Computed values

DFT-HSE06 predicts that Ga2Au8Sc [P-1, No. 2] (remark: doubtful: it includes the strain energy of another functional's geometry) has a formation energy of -0.31 eV per atom.
DFT-HSE06 predicts that the (010) surface of Sr2Bi2O2S3 [C2/m] (7.9 Å film) has a mean distance to the nearest neighbour of 2.296 Å, a distance between the film's outermost nuclei of 6.587 Å and a shortest distance between two atoms of 2.030 Å.
rev-vdW-DF2 predicts that a neutral Se vacancy (5-fold site) in Ca6YSe8 [Fm-3m] (30-atom cell) has a density of states within about 0.4 eV of the Fermi level of 0.002 states/eV per atom.
rev-vdW-DF2 gives B4PN3 [Imm2, No. 44] a hole mass (harmonic mean over directions) of 0.771 m_e and a highest zone-centre vibration of the computed cell of 1271 cm⁻¹.